First-principles data

HSEsol run on La₂Al₃LuO₉ [P3m1, No. 156] finished: computed minimum direct band gap = 4.483 eV
HSE06 hybrid DFT run on Cu₄P₃S₄ [P1̄, No. 2], (001)-plane biaxial strain: -1.6% finished: computed minimum direct band gap = 2.267 eV
revTPSS run on Ag₃Zn₂F₇ [I4/mmm, No. 139], at 4 gigapascals finished: computed minimum direct band gap = 1.415 eV
evGW0@r2SCAN run on CdZn₃Se₃Te [R3m, No. 160] finished: computed minimum direct band gap = 1.910 eV
GW (G₀W₀@r2SCAN) run on NaRhS₂ [R3̄m, No. 166] finished: computed minimum direct band gap = 1.933 eV
GW (G₀W₀@PBEsol) run on Sr₄MgZnSb₄ [Cm, No. 8], (001)-plane biaxial strain: +0.75% finished: computed minimum direct band gap = 1.223 eV
GAM run on Pb₂CdSn₃S₆ [C2/m, No. 12], ε = -3% along [100], all other strain components zero finished: computed minimum direct band gap = 0.631 eV
GW (G₀W₀@r2SCAN) run on H₂Cd₂O₃ [P3̄m1, No. 164] finished: computed minimum direct band gap = 2.075 eV
HSE06 hybrid DFT run on MgPbP₂ [I4̄2d, No. 122], +0.8% axial strain in the [001] direction finished: computed minimum direct band gap = 1.155 eV, hole effective mass mh* harmonically averaged over directions = 0.227 m_e, median optical transition energy = 4.122 eV, elastic strain energy = 0.239 meV per atom, uniaxial stress σ (positive in tension) = 0.380 GPa
TASK run on C₄H₉NO₄Se [Pc, No. 7] finished: computed minimum direct band gap = 4.999 eV
DFT (PBEsol) run on Sn₂Mg₃S₄Se [R3m, No. 160] finished: computed minimum direct band gap = 0.790 eV
DFT (PBEsol) run on Cs₂YBiS₄ [P2/m, No. 10] finished: computed minimum direct band gap = 2.264 eV